Calculations on the (10-12) surface of Mg2Fe2Tc2O9 (space group P-3c1) with DFT (r2SCAN) yield a surface energy γ of 1.4 J m-2. Calculations on LiNiO2 (space group C2/c, no. 15) with r2SCAN+U (remark: not an altermagnet) yield a current spin polarization along the optimal direction of 0.00 %, a max. AM spin splitting of 0.00 eV and a mean altermagnetic band splitting of 0.000 eV. With DFT (r2SCAN), we obtain for CaSn(CO3)2 (space group P21212) a ΔHf of -1.9 eV/atom. Calculations on NbCr3C3 (space group R3m, no. 160) with DFT (r2SCAN) yield a density of 6.39 g/cm^3, an energy above the lowest-energy combination of other phases of 35 meV/atom, a cohesive energy of 5.83 eV/atom and a N(EF) of 0.32 per eV per atom. Calculations on LaGa2P3 (space group Amm2) (no spin) with r2SCAN+rVV10 yield a density of 4.51 g/cm^3, a cohesive energy of 4.33 eV/atom and a N(EF) of 0.06 per eV per atom. With r2SCAN+rVV10, we obtain for Tl3Co(OH)12 (space group R-3, no. 148) a ΔHf of -1.0 eV/atom. Calculations on Ir3BSb (space group P21/m, no. 11) with r2SCAN+rVV10 yield a density of 15.43 g/cm^3, an energy above the lowest-energy combination of other phases of 312 meV/atom, a cohesive energy of 6.31 eV/atom and a N(EF) of 0.51 per eV per atom. With PBEsol+DMFT at 600 K with a fixed double counting, paramagnetic, we obtain for Ta5W2Fe6 (space group R-3m, no. 166) (double counting: fixed, bands: pbesol, kelvin: 600) a paramagnetic DMFT band gap of 0.0 eV, a DMFT mass enhancement of 1.84, a Sommerfeld parameter γ per f.u. in dynamical mean-field theory (DMFT) of 122.1 mJ/(mol K²), a largest long-lived local moment along one axis in paramagnetic DMFT of 0.80 μB and a largest unscreened (instantaneous) local moment along one axis within DMFT of 1.96 μB. With DFT (r2SCAN), we obtain for Al3NbO6 (space group Cmcm, no. 63) a volume of 10 A^3/atom. Calculations on Ba2SrWO6 (space group Fm-3m, no. 225) with DFT (r2SCAN) yield an incompressibility of 116 GPa. With DFT (PBEsol), we obtain for ordered Ti3Cr3Ge1.5Si0.5Sb (space group P-6, no. 174) a maximum local magnetic moment of 0.91 μB, a volume magnetization μ0M of 0.22 T, a magnitude of the spin polarization at the Fermi level of 63 % and an energy gain of the FM state over the most stable alternative spin configuration of 14 meV per magnetic atom. With r2SCAN+U+rVV10, we obtain for CrMoF7 (space group Cmcm, no. 63) (remark: the magnetic order is undecided) a net magnetic moment μ of 0.0 μB/atom.